Calculated properties

rev-vdW-DF2//r2SCAN+rVV10 run on Ge(100)-(2×1):H, one H per surface dimer atom, reaction Ge-H* + Si2Cl6 → Ge-Si(SiCl3)Cl2* + HCl (ligand exchange on a hydrogen-ended surface; SiCl3 = trichlorosilyl), 1.28 nm² cell (remark: not checked against measurements) finished: activation barrier (from the adsorbed state) = 1.50 eV, transition-state energy (relative to the separated reactants) = 1.07 eV, reverse barrier (from the adsorbed products) = 0.98 eV, overall barrier (largest rise from any state to a later one, desorption included) = 1.50 eV
HSE06-D3(BJ)//r2SCAN+rVV10 run on SiO2(101) (α-cristobalite) with 2.4 trimethylsiloxy groups and 2.4 OH per nm², reaction O-H* + InMe3 → O-InMe2* + CH4 (first ligand exchange), 1.63 nm² cell (remark: r2SCAN+rVV10 missed its lab check on barriers) finished: activation barrier (from the adsorbed state) = 0.76 eV, transition-state energy (relative to the separated reactants) = 0.07 eV, reverse barrier (from the adsorbed products) = 1.43 eV, overall barrier (largest rise from any state to a later one, desorption included) = 0.76 eV
HSE06-D3(BJ)//r2SCAN+rVV10 with a CCSD(T) cluster correction run on (111) surface of silicon with one F atop every top-layer Si atom, etch step (*Si)3Si• + PF5(g) → (*Si)3SiF + PF4(g) (the dangling bond taking F from PF5), 1.15 nm² cell (remark: this method missed its lab check on barriers; semilocal DFT tends to lower or remove radicals' barriers) finished: activation barrier (from the adsorbed state) = 1.28 eV, reverse barrier (from the adsorbed products) = 1.19 eV, overall barrier (largest rise from any state to a later one, desorption included) = 1.28 eV
HSE06-D3(BJ)//r2SCAN+rVV10 run on β-Si3N4(0001) surface with 6.0 NH2 groups and 6.0 NH groups per nm², etch step (*N)2(*NH)Si(OH) + HCl(g) → (*N)2(*NH)SiCl + H2O(g) (HCl replacing OH), 1.50 nm² cell (remark: r2SCAN+rVV10 missed its lab check on barriers; a higher saddle may lie on the way; a proton is already shared or passed in the adsorbed state) finished: activation barrier (from the adsorbed state) = 2.46 eV
RPBE//r2SCAN+rVV10 run on clean, fully strained Si0.5Ge0.5(001)-2×1, lattice-matched in plane to Si (strain −2.0%), reaction PH3(g) → PH2* + H* (dissociative adsorption; PH2 goes to the Si atom and H to the Ge atom) at the two atoms of one dimer (bare Si and bare Ge), 2.36 nm² cell (remark: r2SCAN+rVV10 missed its lab check on barriers; one random arrangement of the alloy) finished: activation barrier (from the adsorbed state) = 0.87 eV, transition-state energy (relative to the separated reactants) = 0.23 eV, reverse barrier = 1.34 eV
RPBE//r2SCAN+rVV10 run on bare monoclinic ZrO2(001), etch step *ZrBr + HBr(g) → *ZrBr-Br + H (on 1 O), where Br is shared with Zr (HBr splitting its H-Br bond; once the site has reacted with 1 HBr), 1.07 nm² cell (remark: not checked against measurements; a lower path may exist; the saddle may be that of another motion; the surface is metastable, as it has a lower form) finished: activation barrier (from the adsorbed state) = 0.06 eV, transition-state energy (relative to the separated reactants) = 0.18 eV, reverse barrier = 0.47 eV, overall barrier (largest rise from any state to a later one) = 0.18 eV
HSE06-D3(BJ)//r2SCAN+rVV10 run on hydroxylated (0001) face of α-phase Al2O3 carrying 15.3 × 10¹⁴ bridging OH/cm², etch step *Al + *OH + HF(g) + HF(g) → *Al-F + HF(g) + H2O(g) (HF turning OH into H2O, with a second HF as the proton's relay), 1.37 nm² cell (remark: not checked against measurements; a barrierless path may exist; a higher saddle may lie on the way; a lower path may exist; a surface atom is also pulled from its site; the saddle covers only a later part of the step) finished: activation barrier (from the adsorbed state) = 1.78 eV, transition-state energy (relative to the separated reactants) = 0.24 eV